Calculated properties

| Compound | Symmetry | Case | measured | Theory | Remark | Computed bandgap [eV] |
|---|---|---|---|---|---|---|
| Ba3 S6 Ti2 | I4/mmm, #139 | -1% biaxial strain in the (001) plane | - | HSE | - | 0.00 |
| Al2 Ga1 N4 Y1 | Pmm2, #25 | - | - | DD-r2SCANH | - | 3.55 |
| Al2 S4 Sr1 | I422, #97 | on the lattice of BaAl2S4 | - | evGW@r2SCAN | - | 5.64 |
| Ga2 N1 Sb1 | Pmc21, #26 | - | - | HSE | - | 0.00 |
| B1 Rh2 Ru1 Zr1 | P4/mmm, #123 | - | - | OFR2 | - | 0.00 |
| C3 Mo4 | R3m, #160 | - | - | GGA-PBEsol | - | 0.00 |
| Ge1 Hf1 O8 Pb2 | Cmm2, #35 | - | - | SCAN | - | 0.61 |
| Al1 Ga1 Zn2 | C2/m, #12 | at 8 GPa | - | AM05 | - | 0.00 |
| YMg2Si2 | C2/m | - | - | r²SCAN | - | 0.00 |
| S2 Ta1 | R-3m, #166 | -2.4% biaxial strain in the (0001) plane | - | HSE06+D3(BJ) | - | 0.00 |
| HfPtZn | Cmcm | - | - | HSE03 | - | 0.00 |
| KNaBa2Br6 | R3 | +0.75% biaxial strain in the (0001) plane | - | evGW@r2SCAN | - | 7.55 |
| Ba3 O9 Sr1 Ta2 | P-3m1, #164 | +2% biaxial strain in the (0001) plane, other dimensions held | - | HSE | - | 4.79 |
| Al2NP | R3m | -2.4% biaxial strain in the (0001) plane | - | vdW-DF-C09 | - | 0.00 |
| Pt2Ge2TeS | P21 | at 5 GPa | - | r²SCAN | - | 0.44 |
| Ba2CaO3 | C2/c | +2.4% shear strain between [001] and [010] | - | r²SCAN | - | 3.72 |
| In2 N4 Sn1 Zn1 | I-4, #82 | +2.25% shear strain between [100] and [001] | - | r2SCAN+rVV10 | doubtful: the gap is so narrow that the bands may be crossed or inverted | 0.02 |
| Pt1 Sr1 Ti1 | P4/nmm, #129 | on the lattice of SrHfPt | - | HSE | - | 0.00 |
| Ag2 Mg1 Se4 Sn1 | I-42m, #121 | +0.5% biaxial strain in the (100) plane | - | r2SCAN+rVV10 | - | 0.44 |
| Al1 Ga2 In2 Sb5 | R3m, #160 | - | - | HSE | - | 0.32 |
| F4 Pd1 | Fdd2, #43 | +0.8% biaxial strain in the (001) plane | - | optB88-vdW | - | 0.83 |
| AgAlO2 | P63/mmc | +2% biaxial strain in the (0001) plane | unstrained AgAlO2 (β, cristobalite type): band gap = 2.95 eV | GLLB-SC | - | 2.69 |
| Al4 Bi1 Ga1 P4 | R3m, #160 | - | - | HSE | - | 0.00 |
| Cd3 S1 Te4 Zn2 | Cm, #8 | -3.6% biaxial strain in the (010) plane, other dimensions held | - | r²SCAN | - | 1.49 |
| Lu1 Nb1 Se4 | P2/c, #13 | - | - | HSE | - | 0.83 |
| S5 Te1 Ti1 V2 | P3m1, #156 | - | - | LDA | - | 0.00 |
| B4 Nb3 W1 | Cm, #8 | - | - | HSE | - | 0.00 |
| K2 Mg1 S1 Te2 Zn1 | Cm, #8 | on the lattice of K2ZnCdSTe2 | - | r²SCAN | - | 2.58 |
| As1 Ga5 P2 Sb2 | R3m, #160 | - | - | vdW-DF3-opt2 | - | 0.00 |
| Al3 In1 Sb4 | P-43m, #215 | - | - | HSE | - | 1.49 |
| Cs1 In1 O2 | R-3m, #166 | on the lattice of RbInO2 | - | HSE | - | 4.01 |
| Ag3 Ti2 | C2/m, #12 | - | - | AM05 | - | 0.00 |